r2SCAN+rVV10 run on non-crystalline Si3N4 with areal densities of 4.3 fluorine atoms/nm² and 4.3 NH groups/nm², etch step (*N)2(*NH)SiF + HCl(g) → (*N)(*NH)SiClF + *NH (HCl breaking the Si-N back bond (to *N)), Si site with initial bond lengths Si-F 1.59 Å and Si-N 1.69, 1.80, 1.84 Å, breaking the 1.80 Å bond, 1.16 nm² cell (remark: a ligand bridges two atoms, which the equation doesn't show; its edge-sharing tetrahedra may be unusually reactive; one patch of a glass that a learned potential made; one site of one small amorphous model; the surface is metastable, as it has a lower form) finished: length of the new Si-Cl bond in the product = 2.16 Å, length of the new N-H bond in the product = 1.02 Å